- ordered Mg₀.₅Zn₀.₅O [P4/mmm], (110) biaxial strain, ε = +0.8%: DFT (PBEsol) strain normal to the (110) plane -0.686 %
- D022 TaAl3 [I4/mmm], -1.2% biaxial strain in the (110) plane: DFT (PBEsol) strain normal to the (110) plane 0.383 %